Task: estimate the PBEsol on HSE06 geometries result for Tc at the Hf position in monoclinic hafnium oxide (No. 14) (charge +1, spin 1, about C1 symmetry, nucleus: Tc with 7 O at 1.93 to 2.15 Å, part of the defect and with the most spin) (remark: transition-metal guests' couplings missed their lab check; the orbital term is left out, and may be large).
Answer: ⁹⁹Tc Fermi-contact hyperfine constant -222 MHz and ⁹⁹Tc dipolar hyperfine constant b (A∥ = a + 2b) 37.0 MHz

Task: estimate the HSE06 result for Tc on Ga's site in InGaZnO4 (P2/m) (Ga and Zn ordered in rows, charge +1, spin 3/2, about Cs symmetry, nucleus: Tc with 5 O at 1.89 to 2.09 Å, part of the defect and with the most spin) (remark: transition-metal guests' couplings missed their lab check; the orbital term is left out, and may be large).
Answer: ⁹⁹Tc Fermi-contact hyperfine constant -328 MHz and ⁹⁹Tc dipolar hyperfine constant b (A∥ = a + 2b) -14.9 MHz